Calculated properties

At the HSE06+D3(BJ) level, InSeS (Cm) shows a mixing energy relative to InSe₂ and InS₂ in the C2/m structure of 14.92 meV/atom.